Simulation summary

- amorphous In0.34Sn0.34Zn0.32O1.51: r²SCAN+rVV10 (remark: a learned potential made the glass; this method failed its lab check; its conductivities tend to be low) thermal conductivity at 600 K from Allen-Feldman theory 0.894 W/(m K)